First-principles data

crystal, space group, system, theory, remark, energy of formation [eV]
CuAu-ordered In₀.₅Al₀.₅As, "P4̄m2, no. 115", "neutral aluminum vacancy defect, 32-atom supercell at -2.4% equibiaxial strain parallel to (001), pure elements as reservoirs", DFT-PBE, doubtful: it includes the strain energy of another functional's geometry, 3.28
rhombohedral Ge3 N8 Zr3, "R3, no. 146", "neutral nitrogen vacancy defect (next to 3 Ge), 28-atom supercell, referenced to the pure elements", PET-OMat-S (machine-learned potential), -, 1.88